First-principles data

Formula & Symmetry & Method & States at the Fermi level per eV per atom of its element (Ir 5d) & States at the Fermi level per eV per atom of its element (Al 3p) \\
\hline
Ir5Al6 & Immm & DFT (r2SCAN) & 0.25 & 0.16 \\